{"formula": "C vacancy (V_C) near the SiO₂/4H-SiC(11̄00) interface", "case": "site bonded to 1 O + 3 Si, 4H-SiC region, 0.2 Å from interface 1", "xc": "DFT-HSE06", "remark": "one site in one model; the defect moves or rebonds away from this site; its rebonding leaves an atom further out short of a bond; this method missed its lab check", "A_iso(C1̄3) at the site of maximum spin density, q = +1 [MHz]": 107.1}